First-principles data

1. Rh2Sc3Mg3 (space group P-62m, hexagonal): AM05 mean density of states in a window of roughly ±0.4 eV centred on E_F 0.750 states/eV per atom